Ag2ZnSnS4 (silver zinc tin sulfide) (space group No. 121) by r²SCANh → calculated band gap 1.28 eV